We ran RPBE//rev-vdW-DF2 on the reaction Al(dmap)Cl2* → Al(dmap)Cl* + Cl* on Al/Ni-terminated NiAl(110) (dmap: 1-dimethylamino-2-propoxide) (remark: the saddle has no imaginary mode on a rigid slab; the top lies below the separated reactants or products) and found that its apparent activation energy relative to the gas-phase reactant is -0.13 eV.
When adsorbed AlF on the (211) surface of rhodium (A = 1.07 nm²) is calculated with optB88-vdW//rev-vdW-DF2 (remark: not checked against measurements), the ΔE_ads per adsorbate (mean, 0.9 nm^-2, negative = exothermic) is -3.75 eV, the ΔE_ads per adsorbate (mean, 5.6 nm^-2, negative = exothermic) is -3.90 eV and the ΔE_ads per adsorbate (mean, 11.2 nm^-2, negative = exothermic) is -3.70 eV.
When an O-vacancy defect with NH added, near the a-Al2O3/a-InGaZnO4 heterointerface (6.4 Å into the a-InGaZnO4 from interface 1) is calculated with DFT-HSE06 (remark: one site in one model; not checked against measurements), the free-radical NH binding energy (positive for binding), total charge +1 unchanged is 2.26 eV and the free-radical NH binding energy (positive for binding), total charge 0 unchanged is 3.51 eV.
We ran ωB97M-V//ωB97X-D3(BJ) on the gas-phase dissociative electron attachment e⁻ + SiMeBr2 → SiBr2⁻ + CH3 (remark: not checked against measurements) and found that its thermodynamic energy threshold E_thr at 0 K is 0.60 eV.
We ran r²SCAN+rVV10 on an MFM capacitor at V = 0 (film: Pca21 Hf0.5Zr0.5O2 (001), both electrodes: Mo (110)) (8 cation planes thick, ordered alloy, bcc Mo strained to fit the film, abrupt single-domain model, polarization counted from cubic fluorite, with 1/2 O added and 1/2 H added for each outermost cation at its top interface) (remark: not checked against measurements) and found that its Δ[(φn,top + φn,bottom)/2] between polarization states (up − down) is -0.07 eV, its [E(P↑) − E(P↓)]/A is -0.03 J m⁻² and its top-electrode voltage that equalises the energies of the two polarisation states (to first order) is 0.03 V.
We ran LC-ωPBE-D3(BJ)/SMD//B3LYP-D4 on OH⁻ attack on SiF3-H in water leading to Si–H cleavage (microsolvated by 3 extra waters, 1 mol/L etchant, associative route) (remark: this method missed its lab check) and found that its complexation free energy at 25 °C (reactant complex minus separated reactants) is 34.4 kJ mol⁻¹, its ΔG(INT) vs. separated reactants (adduct, 25 °C) is -72.6 kJ mol⁻¹, its Gibbs energy of the second transition state relative to the separated reactants (Si-O forms, Si-H breaks and 3 H transfers, 25 °C) is 22.3 kJ/mol and its relative Gibbs energy of the post-reaction complex (25 °C, separated reactants as zero) is -158.8 kJ mol⁻¹.
We ran CCSD(T)//ωB97X-D3(BJ) on gaseous ZnBrI (name: bromoiodozinc) (remark: not checked against measurements; probably a little low, as the bonds to iodine come out too short) and found that its EA (vertical) is 0.40 eV and its vertical detachment energy (VDE) of the anion is 2.31 eV.
We ran PBE0-D3(BJ) on the gas-phase reaction Hf(NMe2)3(OSiH3) → Hf(NMe2)3 + OSiH3 and found that its initial-state Hf-O bond length for the ligand that is lost is 1.967 Å, its total WMBO to the leaving ligand is 0.84, its relaxed stretching force constant of the bond being broken is 326 N/m, its q_Bader(leaving ligand) in the reactant is -0.73 e and its electronic dissociation energy to frozen fragments is 597 kJ mol⁻¹.
We ran DD-RSH-CAM on Mo in an interstitial position in sinoite (Si2ON2) (remark: a lower state may be missing; a further charge may be stable; this method missed its lab check) and found that its highest thermodynamically stable charge state is 3 e.
When Ge on C's site next to O on C's site in C (space group Fd-3m) (charge 0, atom: O with 2 C at 1.41 Å and 1 Ge at 1.76 Å, part of the defect) is calculated with r²SCAN ΔSCF (remark: such values missed their lab check), the O 1s core-level binding energy shift relative to interstitial O in charge state 0 is 1.28 eV, the O 1s BE shift due to initial-state effects, relative to the O_i defect at q = 0 is 2.01 eV and the O 1s XPS shift due to final-state effects (referenced to interstitial oxygen in the 0 charge state) is -0.73 eV.
When vacancy-compensated Al-doped Pca2₁ HfO2, Al on 12.5% of cation sites and vacancies on 3.12% of O sites ((001) film, equibiaxial strain +2%, one SQS realization, cell contents Hf28Al4O62) is calculated with r²SCAN+rVV10 (remark: a more distorted form of the stress-free polar phase is lower), the effective CN of Al is 4.9, the d_mean(Al), bond length is 1.894 Å, the effective CN of Hf is 6.1, the d_mean(Hf), bond length is 2.117 Å, the effective CN of O is 3.0 and the d_mean(O), bond length is 2.083 Å.
We ran transition-state theory on optB88-vdW//r²SCAN+rVV10 (no better than guessing on published processes) on the initial uptake of HfCl4 after the inhibitor 3-hexyne (100 Pa; a layer with a one-molecule gap in each cell wherever it stays) on bare Cu(111) versus amorphous Ta2O5 with 4.7 OH per nm² (precursor at 10 Pa) (remark: r2SCAN+rVV10 missed its lab check on sticking probabilities; first steps on ideal surfaces, not a film's selectivity; one patch of a glass that a learned potential made; the limits are for a further step that takes 1 s or no time; the slab has a lower form; this approach missed its lab check on selectivity; uptake on Ta2O5 may be too high) and found that its lower bound on the uptake rate on Cu(111) relative to that on Ta2O5 at 150 °C, as log10 is -8.1, its lower bound on the uptake rate on Cu(111) relative to that on Ta2O5 at 250 °C, as log10 is -9.6, its lower bound on the uptake rate on Cu(111) relative to that on Ta2O5 at 350 °C, as log10 is -10.6, its upper bound of log_10(r_Cu(111)/r_Ta2O5), r = uptake rate, at 150 °C is 0.0, its upper bound of log_10(r_Cu(111)/r_Ta2O5), r = uptake rate, at 250 °C is 0.0 and its upper bound of log_10(r_Cu(111)/r_Ta2O5), r = uptake rate, at 350 °C is 0.0.
When HfCl4 adsorbed on a full inhibitor layer of acetic acid (bound by AcOH → C2H3O2* + ½ H2; 6.7 per nm²), less one molecule per cell, on clean Cu(111) (supercell area of 1.48 nm²) is calculated with optB88-vdW//r²SCAN+rVV10 (remark: not checked against measurements; the inhibitors move aside, over an unknown barrier), the molecular adsorption energy, E(surface + molecule) − E(surface) − E(molecule) is -2.08 eV.
We ran RPBE//PBE0-D3(BJ) on the gas-phase reaction AlFI2 → AlF + I2 (remark: not checked against measurements) and found that its ΔH_rxn at 298 K is 289.3 kJ mol⁻¹.
When the reaction SiH2N(CH3)2* → N(CH3)2* + SiH2* on Si-terminated hexagonal MoSi2(10-11) is calculated with RPBE//rev-vdW-DF2 (remark: not checked against measurements; the surface itself rearranges), the reaction energy E_rxn, non-interacting separate adsorbates is -0.15 eV.
We ran HSE06 on r²SCAN+rVV10 geometries on rutile-phase TiO2 containing 2 Al in place of Ti and 1 vacant O site per 8 formula units ((101) epilayer, -2% biaxial strain, most stable atomic arrangement identified, sp. gr. P1) (remark: not checked against measurements) and found that its calculated Eg is 3.87 eV.
We ran DFT-r2SCAN on wurtzite-type AlN with lutetium substituted on 33.3% of the cation sites ((0001) film, equibiaxial strain -2%, one SQS realization, cell contents Al32Lu16N48) (remark: the same calculation in r2SCAN+rVV10 missed its lab check) and found that its optical dielectric constant normal to the c-axis is 5.00 and its high-frequency dielectric constant parallel to the c axis is 5.14.
When wurtzite-type Al0.75Sc0.25N with lutetium substituted on 8.33% of the cation sites (0 GPa, Al32Sc12Lu4N48 quasirandom supercell, single configuration) is calculated with DFT (LDA) (remark: the same calculation in r2SCAN+rVV10 missed its lab check), the optical dielectric constant normal to the c-axis is 5.39 and the high-frequency dielectric constant parallel to the c axis is 5.66.
We ran ωB97X-D3(BJ) on gaseous RuClBr⁺ (quartet, cation of: bromochlororuthenium) and found that its net atomic charge of ruthenium in the Hirshfeld scheme is 0.79 e, its net atomic charge of chlorine in the Hirshfeld scheme is 0.06 e, its net atomic charge of bromine in the Hirshfeld scheme is 0.15 e, its Hirshfeld ρs(Ru) is 2.44, its Hirshfeld ρs(Cl) is 0.28 and its Hirshfeld ρs(Br) is 0.28.
We ran PBE0-D3(BJ) on r²SCAN+rVV10 geometries on the reaction In-O + H2O → In-OH + H-O of one molecule with one In-O bond in InGaZnO4 in the amorphous state (one 2.13 Å bond, chosen for its low-lying saddle point, between the attacked In (bonded to 5 O) and the leaving O (bonded to 1 Ga and 2 In, at 94° and 120° to the bond)) (remark: barely checked against measurements; a learned potential made the glass; other bonds change too; probably about 0.2 eV too low, to judge by coupled cluster on molecules; the search is unsure in glasses with a metal; includes the molecule's move from another atom, where it may react more easily; the attacked bond doesn't fully break) and found that its activation energy Ea from the lowest-energy pre-reaction state at the bond is 0.70 eV.
We ran r²SCAN+rVV10 on triethylaluminium adsorbed on clean Mo(110) (supercell area of 1.12 nm²) and found that its molecular adsorption energy, E(surface + molecule) − E(surface) − E(molecule) is -2.61 eV.
We ran B2GP-PLYP-D3(BJ)//ωB97X-D3(BJ) on the gas-phase dissociative electron attachment e⁻ + GeH3(SiMe3) → GeH3⁻ + SiMe3 (remark: not checked against measurements) and found that its thermodynamic energy threshold E_thr at 0 K is 1.74 eV.
We ran scalar-relativistic r²SCAN on a two-atom system of uncharged H and Pb in free space (in the lowest electronic state located) and found that its highest occupied one-electron energy level at an internuclear separation of 0.7 Å is -5.14 eV, its highest occupied one-electron energy level at an internuclear separation of 0.8 Å is -5.03 eV, its highest occupied one-electron energy level at an internuclear separation of 0.9 Å is -4.60 eV, its highest occupied one-electron energy level at an internuclear separation of 1 Å is -4.46 eV, its highest occupied one-electron energy level at an internuclear separation of 1.1 Å is -4.35 eV and its highest occupied one-electron energy level at an internuclear separation of 1.2 Å is -4.26 eV.
When the reaction [CO2]H* + RuO4 → [CO2]ORuO2(OH)* at a full inhibitor layer of HCOOH (bound by HCOOH + NH2* → CHO2* + NH3; 4.3 per nm²), less one molecule per cell, on non-crystalline Si3N4 with 4.3 surface NH2 and 4.3 surface NH per square nanometer (supercell area of 1.16 nm²) is calculated with rev-vdW-DF2//r²SCAN+rVV10 (remark: not checked against measurements; its edge-sharing tetrahedra may be unusually reactive; one patch of a glass that a learned potential made; the slab has a lower form), the transition-state level, with the zero of energy at the separated reactants is 0.17 eV, the activation energy from the adsorbed state is 0.69 eV and the ΔEr for forming the adsorbed products from the non-interacting reactants is -1.65 eV.
We ran HSE06-D3(BJ)//r²SCAN+rVV10 with a CCSD(T) cluster correction on the reaction O-MoCl4* + BH3 → O-MoHCl3* + BH2Cl (ligand swap with a co-reactant; following O-H* + MoCl5 → O-MoCl4* + HCl; the grafted Mo is bonded to one O of the surface) on silanol-terminated SiO2(101) in the α-cristobalite structure, αOH = 4.9 OH/nm² (single silanols only) (surface supercell of 1.63 nm²) (remark: not checked against measurements) and found that its adsorption energy before reaction (negative if bound) is -0.93 eV, its net reaction energy including product desorption, from separated reactants to separated products is -0.19 eV, its reaction energy to the adsorbed product state, referenced to the separated reactants, before desorption is -0.89 eV and its desorption energy of the gas-phase product is 0.70 eV.
When polar orthorhombic (Pca21) Hf0.5Zr0.5O2 with Ce on 12.5% of the cation sites (stress-free, one quasi-random Hf14Zr14Ce4O64 cell) is calculated with DFT-PBEsol, the lattice parameter a is 5.277 Å, the lattice constant b is 5.087 Å and the lattice parameter c is 5.116 Å.
We ran DFT-r2SCAN on an O atom (bonded to 1 In and 2 Ga; 3.38 Å from the defect) at interstitial H (charge -1; as a hydroxyl; nearest metals In at 2.6 Å, In at 2.6 Å, Zn at 2.7 Å, In at 2.8 Å and In at 2.8 Å) in amorphous indium gallium zinc oxide with an atomic ratio of In:Ga:Zn = 4:1:1 (remark: such values missed their lab check; a learned potential made the glass; metals trap two of the electrons, and in HSE06 such forms are almost never as stable as charge +1) and found that its nuclear quadrupole coupling constant C_Q of ¹⁷O is 5.11 MHz and its quadrupolar asymmetry is 0.62.
When SiH3SiH2SiH2* → SiH3SiH2* + SiH2* on Ni-terminated δ-Ni2Si(100) (b < a < c) is calculated with harmonic transition-state theory on RPBE//rev-vdW-DF2 (remark: an adsorbate has partly split; only an estimate, as no saddle converged), the base-10 logarithm of the forward reaction rate constant in s⁻¹ at 200 °C is 5.5, the base-10 logarithm of the forward reaction rate constant in s⁻¹ at 300 °C is 6.9 and the base-10 logarithm of the forward reaction rate constant in s⁻¹ at 400 °C is 7.9.
We ran DFT-PBEsol on the band of the Ge-H stretch of GeH bonded to three Ge (one mode per cell) at the reacting site after the step Si2H6(g) → Si2H5* + H* (at neighbouring atoms of two dimers in one row (bare Ge and bare Ge)) on clean Ge(001)-2×1 (2.6 nm² cell) (remark: the product may have lower forms) and found that its d_avg of the bonds involved in the stretching mode is 1.558 Å.
We ran DFT-r2SCAN on an additional ruthenium atom in the amorphous Ti42Si8N50 matrix (atom relaxed after insertion at the largest voids, unweighted mean over sites) (remark: a learned potential made the glass) and found that its atoms-in-molecules (AIM) charge on Ru in its relaxed site is -0.05 e, its atomic volume of Ru at its relaxed site from Bader analysis is 18.0 Å^3, its atomic magnetic moment of Ru at a local energy minimum is 0.0 μ_B and its first-neighbour distance of the Ru atom at its local energy minimum is 2.04 Å.
When an F atom (bonded to Ta of the surface; one of 3 alike) of reacted ClF3 (split into Cl (on Ta) and 3 × F (on Ta)) on clean cubic TaN(100) in a distorted geometry (0.65 nm⁻² coverage) is calculated with r²SCAN ΔSCF on r²SCAN+rVV10 geometries (remark: not checked against measurements; the thin slab distorts; the surface is metastable, as it has a lower form; the slab is probably too thin, so it may be 0.4 eV off; other products may be lower), the ΔEB(F 1s) vs. the mean for inequivalent Cl-bound F in ClF3(g) after adding the work function Φ of the adsorbate-free surface is -5.63 eV, the initial-state part of the F 1s shift (relative to F bonded to Cl in gaseous ClF3, the mean over its unlike such atoms, after adding the adsorbate-free surface's work function) is -3.13 eV and the final-state (screening) part of the F 1s shift (relative to F bonded to Cl in gaseous ClF3, the mean over its unlike such atoms, after adding the adsorbate-free surface's work function) is -2.50 eV.
When the gas-phase DI channel e⁻ + HfH3(SH) → 2e⁻ + HfH2(SH)⁺ + H is calculated with B2GP-PLYP-D3(BJ)//ωB97X-D3(BJ) (remark: not checked against measurements), the thermodynamic energy threshold E_thr at 0 K is 10.39 eV.